Calculated properties

We ran DFT (r2SCAN) on La on Zr's site next to interstitial H in ZrSiO4 (I41/amd) (charge 0, C1 symmetry, atom: the defect's H, with 1 O as neighbours) and found that its Einstein frequency along the stiffest axis (all other atoms fixed) is 3168 cm-1, its Einstein wavenumber along the intermediate principal axis (all other atoms fixed) is 1200 cm-1 and its Einstein wavenumber along the softest principal axis (all other atoms fixed) is 704 cm-1. When O on N's site next to a vacancy of N in wurtzite AlN (P63mc) (charge -2, Cs symmetry, atom: the defect's O, with 3 Al as neighbours) is calculated with PBEsol at r2SCAN's lattice, the Einstein frequency along the stiffest axis (all other atoms fixed) is 609 cm-1. We ran DFT (r2SCAN) on the Li_Zn-In_Zn complex in zinc blende ZnSe (F-43m) (charge 0, Cs symmetry, atom: the defect's Li, with 4 Se as neighbours) and found that its Einstein frequency along the stiffest axis (all other atoms fixed) is 392 cm-1, its Einstein wavenumber along the intermediate principal axis (all other atoms fixed) is 387 cm-1 and its Einstein wavenumber along the softest principal axis (all other atoms fixed) is 357 cm-1. When the point defect N_i in 3C-silicon carbide (3C polytype, charge -1, C1 symmetry, atom: the defect's N, with 1 C and 2 Si as neighbours) is calculated with DFT (r2SCAN), the Einstein frequency along the stiffest axis (all other atoms fixed) is 1168 cm-1, the Einstein wavenumber along the intermediate principal axis (all other atoms fixed) is 609 cm-1 and the Einstein wavenumber along the softest principal axis (all other atoms fixed) is 256 cm-1. We ran DFT (r2SCAN) on the F_N-As_N complex in wurtzite gallium nitride (P6_3mc) (charge +2, Cs symmetry, atom: the defect's F, with 4 Ga as neighbours) and found that its Einstein frequency along the stiffest axis (all other atoms fixed) is 273 cm-1, its Einstein wavenumber along the intermediate principal axis (all other atoms fixed) is 230 cm-1, its Einstein wavenumber along the softest principal axis (all other atoms fixed) is 201 cm-1 and its Einstein wavenumber ν̃_E in the stiffest direction with the remaining atoms held fixed (supercell of 72 sites, one k-point) is 269 cm-1. When the H_i-V_Al complex in rhombohedral perovskite lanthanum aluminate (charge -2, C1 symmetry, atom: the defect's H, with 1 O and 4 La as neighbours) is calculated with DFT (r2SCAN) (remark: the structure changed as it relaxed), the Einstein frequency along the stiffest axis (all other atoms fixed) is 3385 cm-1, the Einstein wavenumber along the intermediate principal axis (all other atoms fixed) is 694 cm-1 and the Einstein wavenumber along the softest principal axis (all other atoms fixed) is 674 cm-1. When Na on Zn's site next to a vacancy of O in wurtzite ZnO (P63mc) (charge +1, C1 but nearly Cs symmetry, atom: the defect's Na, with 3 O as neighbours) is calculated with PBEsol at r2SCAN's lattice, the Einstein frequency along the stiffest axis (all other atoms fixed) is 270 cm-1. We ran DFT (r2SCAN) on P on Si's site next to P on Si's site in HfSiO4 (I41/amd) (charge 0, C1 symmetry, atom: the defect's P with the shorter distance to its nearest O, with 4 O as neighbours) (remark: the structure may be metastable in r2SCAN) and found that its Einstein frequency along the stiffest axis (all other atoms fixed) is 813 cm-1, its Einstein wavenumber along the intermediate principal axis (all other atoms fixed) is 709 cm-1 and its Einstein wavenumber along the softest principal axis (all other atoms fixed) is 701 cm-1. We ran HSE06 at r2SCAN's lattice on the Li_i-Pt_Si complex in diamond cubic silicon (Fd-3m) (charge +1, C3v symmetry, atom: the defect's Li, with 9 Si and 1 Pt as neighbours) (remark: the ground state's spin is unsure) and found that its Einstein wavenumber ν̃_E in the stiffest direction with the remaining atoms held fixed (supercell of 64 sites, one k-point) is 426 cm-1. When the N_B-Al_B complex in h-boron nitride (P6_3/mmc) (at the measured lattice, charge +2, C1 symmetry, atom: the defect's N, with 3 N as neighbours) is calculated with hybrid DFT (HSE06), the Einstein frequency along the stiffest axis (all other atoms fixed) is 1203 cm-1. When Be on Ga's site next to Hf on Ga's site in β-Ga2O3 (C2/m) (charge 0, at a 6-fold site of Ga and a 4-fold site of Ga, C1 symmetry, atom: the defect's Be, with 4 O as neighbours) is calculated with DFT (r2SCAN), the Einstein frequency along the stiffest axis (all other atoms fixed) is 686 cm-1, the Einstein wavenumber along the intermediate principal axis (all other atoms fixed) is 572 cm-1 and the Einstein wavenumber along the softest principal axis (all other atoms fixed) is 503 cm-1. When the Sn_Ga-N_As complex in zinc blende gallium arsenide (F-43m) (charge 0, C3v symmetry, atom: the defect's N, with 3 Ga and 1 Sn as neighbours) is calculated with DFT (r2SCAN), the Einstein frequency along the stiffest axis (all other atoms fixed) is 459 cm-1, the Einstein wavenumber along the intermediate principal axis (all other atoms fixed) is 458 cm-1 and the Einstein wavenumber along the softest principal axis (all other atoms fixed) is 271 cm-1. When the N_O-Hf_La complex in A-lanthanum oxide (charge 0, at a 4-fold site of O, C3v symmetry, atom: the defect's N, with 1 Hf, 3 La and 3 O as neighbours) is calculated with DFT (r2SCAN), the Einstein frequency along the stiffest axis (all other atoms fixed) is 688 cm-1, the Einstein wavenumber along the intermediate principal axis (all other atoms fixed) is 485 cm-1 and the Einstein wavenumber along the softest principal axis (all other atoms fixed) is 485 cm-1. We ran DFT (r2SCAN) on the N_Ge-Bi_Ge complex in diamond-cubic germanium (Fd-3m) (at the measured lattice, charge 0, C3v symmetry, atom: the defect's N, with 3 Ge as neighbours) and found that its Einstein frequency along the stiffest axis (all other atoms fixed) is 529 cm-1, its Einstein wavenumber along the intermediate principal axis (all other atoms fixed) is 528 cm-1 and its Einstein wavenumber along the softest principal axis (all other atoms fixed) is 217 cm-1. When the H_i-V_S complex in 2H-molybdenum disulfide (P6_3/mmc) (2H polytype, at the measured lattice, charge +1, C3v symmetry, atom: the defect's H, with 3 Mo as neighbours) is calculated with DFT (r2SCAN), the Einstein frequency along the stiffest axis (all other atoms fixed) is 1053 cm-1, the Einstein wavenumber along the intermediate principal axis (all other atoms fixed) is 779 cm-1 and the Einstein wavenumber along the softest principal axis (all other atoms fixed) is 771 cm-1. When the H_i-Zn_Cu complex in cuprite (cuprous oxide) (charge 0, C1 but nearly Cs symmetry, atom: the defect's H, with 1 Zn and 3 Cu as neighbours) is calculated with DFT (r2SCAN) (remark: the structure may be metastable in r2SCAN), the Einstein frequency along the stiffest axis (all other atoms fixed) is 1564 cm-1, the Einstein wavenumber along the intermediate principal axis (all other atoms fixed) is 723 cm-1 and the Einstein wavenumber along the softest principal axis (all other atoms fixed) is 444 cm-1.